First-principles data

zinc-blende silicon carbide, vacancy-phosphorus pair (V(C)–P(Si)), 3C polytype, charge +2, spin 1/2, about C3v symmetry, nucleus: C with 4 Si at 1.84 to 1.91 Å, 4.87 Å from the atom with the most spin, mean of 3 alike
functional: HSE06
A(¹³C) principal value (smallest in magnitude): 6.18 MHz
intermediate-magnitude principal value of the ¹³C hyperfine tensor: 6.19 MHz
largest-magnitude principal value of the ¹³C hyperfine tensor: 16.4 MHz
core-polarization contribution to the ¹³C isotropic hyperfine coupling constant: -3.40 MHz

SiCl4 adsorbed on the Si-terminated Mo3Si(110) surface pre-covered by 7.4 Br nm⁻², 1.35 nm² cell
functional: optB88-vdW//rev-vdW-DF2
remark: the same calculation in rev-vdW-DF2 missed its lab check on clean surfaces
adsorbate binding energy (negative = attractive): -0.47 eV
shift in adsorption energy vs. the clean surface (positive if weaker): 0.06 eV

β-Si3N4(0001) with respective NH2 and NH surface densities of 6.0 and 6.0 nm⁻², reaction N-Zr(NEtMe)3* + NH3 + NH3 → N-Zr(NH2)(NEtMe)2* + HNEtMe + NH3 (co-reactant's ligand exchange; following N-H* + Zr(NEtMe)4 → N-Zr(NEtMe)3* + HNEtMe; the grafted Zr is bonded to one NH and one NH2 of the surface), 1.50 nm² cell
functional: RPBE//r2SCAN+rVV10
remark: not checked against measurements; includes a rearrangement of the surface
co-adsorption energy, both molecules, before reaction (negative = bound): -0.20 eV

F-covered AlN(0001) (3 F per 4 topmost Al), C atom (in C2H6In; bonded to 3 H and In, and to Al of the surface) of reacted InMe3 (split into C2H6In (on Al and F) and CH3 (on Al)), coverage 1.00 per nm²
functional: r2SCAN ΔSCF on r2SCAN+rVV10 geometries
remark: not checked against measurements; the slab has an unscreened polarization field; other products may be lower
C 1s binding energy shift with respect to C bound to 3 H and one In in gaseous trimethylindium: 1.12 eV
initial-state part of the C 1s shift relative to C bonded to 3 H and In in gaseous InMe3: 2.48 eV
final-state effect in the C 1s core-level binding energy shift with respect to C coordinated to 3 H and In in gas-phase TMIn: -1.36 eV

single Zr adatom at a close-packed step of Ni(100)
functional: RPBE
remark: the same calculation in r2SCAN+rVV10 missed its lab check on metal adatoms; one such structure, met by chance
adsorption energy from the free atom, once it has entered or rearranged the surface: -6.874 eV

borophosphosilicate glass with three B and two P to 14 Si (modelled as Si28B6P4O75), reaction P-O + H2S → P-SH + H-O of one molecule with one P-O bond, at one 1.58 Å bond picked for a low transition state, with the attacked P bonded to 4 O, and the leaving O to 1 P and 1 Si at an angle of 131° to the bond
functional: PBE0-D3(BJ) on r2SCAN+rVV10 geometries
remark: not checked against measurements; the glass is a bond-switching model
pre-reactive complex energy relative to the separated reactants (free molecule and empty glass): -0.51 eV

(101) surface of α-cristobalite SiO2 with a single-silanol density of 4.9 nm⁻², O atom (in C4H10InO3; bonded to 2 O) of the adsorbed product of the step O-InEt2* + O3 → O-InEt(OOOEt)* (earlier: InEt3 binds at O-H and loses Et as C2H6), coverage 0.61 per nm²
functional: PBEsol ΔSCF on r2SCAN+rVV10 geometries
remark: its lab check passed, but had no case like this; the product may have lower forms
O 1s binding energy (referenced to the vacuum level of the adsorbate-free surface, calibrated to one measured line): 540.35 eV
ΔEB(O 1s) relative to the substrate line: 2.41 eV

Si(111), with one CH3 on each top Si atom, etch step (*Si)3Si(CH3) + HF(g) + HF(g) → (*Si)3SiF + CH4(g) + HF(g) (HF replacing CH3, with a second HF as the proton's relay), 1.15 nm² cell
functional: r2SCAN+rVV10
remark: this method missed its lab check on barriers; a lower path may exist
barrier height ΔE‡ above the adsorbed pre-reaction complex: 2.01 eV
transition-state energy relative to the separated reactants: 1.47 eV
reverse barrier from the adsorbed products: 3.38 eV